Calculated properties

| compound | space group | method | compression modulus [GPa] |
|---|---|---|---|
| Ti3TaN4 | Pm-3m | r²SCAN | 313 |
| orthorhombic Cu3ZnAl2 | Imma | r²SCAN | 138 |